{"compound": "tetragonal Ti2RuRhCo2Al2", "space_group": "P-4m2", "method": "PBEsol", "mean atomic volume [A^3/atom]": 12.9}
{"compound": "tetragonal Cd2InVAs4", "space_group": "I-4", "system": "+0.75% biaxial strain in the (001) plane", "method": "PBEsol", "mean atomic volume [A^3/atom]": 25.9}